DFT results

Task: estimate the r²SCAN+rVV10 result for the reaction Si-C + H2 → Si-H + H-C of one molecule with one Si-C bond in hydrogenated amorphous silicon carbonitride (SiCN:H) with 39% H (modelled as Si36N22C28H54) (at one 1.89 Å bond picked as typical, with the attacked Si bonded to 1 N and 3 C, and the leaving C to 4 Si at angles of 89°, 104° and 132° to the bond, at the transition state) (remark: the glass is a bond-switching model).
Answer: Bader charge of the attacked Si 2.70 e, Bader charge of the leaving C -2.48 e, Bader charge of the molecule's attacking H -0.42 e and Bader charge of the transferred H 0.11 e

Task: estimate the r²SCAN+rVV10 result for the reaction Si-CH3 + H2 → Si-H + CH4 of one molecule with one Si-CH3 bond in amorphous carbon-doped silicon oxide (SiCOH) with a methyl/Si molar ratio of two thirds (represented by Si27C18O45H54) (at one 1.83 Å bond picked as typical, with the attacked Si bonded to 3 O and 1 C, and the leaving C to 3 H and 1 Si at angles of 109°, 111° and 112° to the bond, at the transition state) (remark: the glass is a bond-switching model; other bonds change too).
Answer: Bader charge of the attacked Si 3.19 e, Bader charge of the leaving C -0.55 e, Bader charge of the molecule's attacking H -0.50 e and Bader charge of the transferred H 0.11 e